Calculated properties

Formula, Symmetry, Functional, Result
tetragonal Y2SnSe, #141, r2SCAN+rVV10, theoretical density 5.78 g cm⁻³; signed distance to the hull of all other phases (positive above) 2 meV per atom; atomisation energy per atom 5.22 eV/atom; total density of states (TDOS) at EF 0.17 per eV per atom
(010)-oriented orthorhombic Mg7MnTa16O48 surface, #69, r2SCAN, surface energy 1.25 J/m2